Simulation summary

At the r2SCAN level, an O atom (bonded to 1 In, 2 Ga and 1 Zn; 2.70 Å from the defect) at interstitial H (charge -1; as H on metal; nearest metals Ga at 1.6 Å, In at 2.5 Å, In at 2.8 Å, In at 3.1 Å and Ga at 3.2 Å) in glassy InGaZnO4 (remark: not checked against measurements; a learned potential made the glass; usually not the lowest form at this charge; without the cell's charged background, about 0.2 eV higher per unit of positive charge; with the core hole its sign may differ) shows an O 1s BE shift (initial state only) vs. mean O BE of the defect-free film of 0.25 eV and a defect-induced initial-state shift in the O 1s binding energy of the same atom of -0.20 eV.